Simulation summary

MACE-MPA-0 (machine-learned potential) predicts that the point defect Zr_Ag in delafossite AgInO2 in R-3m (1 of 16 replaced) has a substitution energy of -2.5 eV. MS0 gives the point defect Cu_Ge in beta-Ge3N4 (1 of 18 replaced) (remark: doubtful: it includes the strain energy of another functional's geometry) a substitution energy of 4.9 eV. DFT (r2SCAN) predicts that the point defect Sn_In (site 3 of 3) in monoclinic Sc3In3Ga2N8 in Pm (1 of 6 replaced) has a substitution energy of 1.1 eV. DFT (PBEsol) gives the point defect Br_Se in tetragonal Cd7S5Se2 in I-4m2 (1 of 4 replaced) a substitution energy of 0.6 eV. DFT (r2SCAN) gives the point defect Pb_Ga in tetragonal In2GaAlN4 in P-42m (1 of 4 replaced) a substitution energy of 3.3 eV. DFT (PBEsol) predicts that the point defect Ni_Si in tetragonal Hf3Si2 in P4/mbm (1 of 12 replaced) has a substitution energy of 1.6 eV. r2SCAN+rVV10 predicts that the point defect W_Mo (site 1 of 2) in alpha-NiMoO4 in C2/m (1 of 4 replaced) has a substitution energy of -0.7 eV. PET-OMat-S+D3(BJ) (machine-learned potential) predicts that the point defect K_Cs (8-fold site) in tetragonal Cs3MnH5 in I4/mcm (1 of 12 replaced) has a substitution energy of 0.1 eV. TM predicts that Sb substituting for Pb (site 2 of 3) in Pb4SSe3 in Imm2 (1 in 16) (remark: doubtful: it includes the strain energy of another functional's geometry) has a substitution energy of 1.2 eV. SevenNet-l3i5 (machine-learned potential) gives the point defect Cr_Al (6-fold site) in δ-Al3Ni2 in P-3m1 (1 of 18 replaced) a substitution energy of 2.0 eV. DFT (PBEsol) gives Au substituting for Pd (site 3 of 3) in Pd5In6 in C2/m (1 in 15) (remark: doubtful) a substitution energy of 0.9 eV. hybrid DFT (HSE06) predicts that the point defect Te_Se (4-fold site) in monoclinic Bi2Se3O10 in C2/c (1 of 6 replaced) (remark: doubtful: it includes the strain energy of another functional's geometry) has a substitution energy of 0.1 eV. DFT (r2SCAN) gives the point defect W_Co in L21 TaCo2Al (1 of 16 replaced) a substitution energy of 2.2 eV. hybrid DFT (HSE06) predicts that the point defect Sb_Se in alpha-BiSeO3Cl (1 of 4 replaced) has a substitution energy of 0.3 eV. PET-OMat-S (machine-learned potential) predicts that Cu substituting for Zn (site 5 of 6) in Zn8SeTe7 in Pmm2 (1 in 16) has a substitution energy of 0.9 eV. PET-OMat-S (machine-learned potential) predicts that Sb substituting for Sn in Ca4Sn3GeN8 in R-3m (1 in 6) has a substitution energy of 1.1 eV.